DFT results

r²SCAN on HSE06 geometries run on 2H-AlN, manganese-on-aluminum substitution (MnAl), charge -1, spin 5/2, about C3v symmetry, nucleus: Al with 4 N at 1.85 to 1.90 Å, 3.09 Å from the atom with the most spin, mean of 3 alike (remark: the isotropic part lacks core polarization) finished: isotropic ²⁷Al hyperfine coupling a = 2.69 MHz, axial ²⁷Al hyperfine coupling b (A∥ = a + 2b) = 0.63 MHz
DD-PBE0 on HSE06 geometries run on corundum (Al2O3), carbon-carbon pair (CAl–CO), charge 0, spin 1/2, about C1 symmetry, nucleus: Al with 5 O at 1.83 to 1.98 Å and 1 C at 2.23 Å, 2.23 Å from the atom with the most spin (remark: the isotropic part lacks core polarization) finished: isotropic ²⁷Al hyperfine coupling a = 20.2 MHz, axial ²⁷Al hyperfine coupling b (A∥ = a + 2b) = 4.82 MHz
DD-PBE0 on HSE06 geometries run on ordered Hf0.5Zr0.5O2 in Pc, no. 7, aluminum-tantalum pair (AlHf–TaHf), polar orthorhombic phase, Hf and Zr in alternate (001) planes, charge +1, spin 1/2, about C1 symmetry, nucleus: Al with 6 O at 1.91 to 1.98 Å, part of the defect, 1.95 Å from the atom with the most spin (remark: the isotropic part lacks core polarization) finished: isotropic ²⁷Al hyperfine coupling a = -26.0 MHz, axial ²⁷Al hyperfine coupling b (A∥ = a + 2b) = 0.91 MHz